First-principles data

## Fe5NiSi2 (P-4m2)
SevenNet-l3i5 (machine-learned potential) results
B0: 214 GPa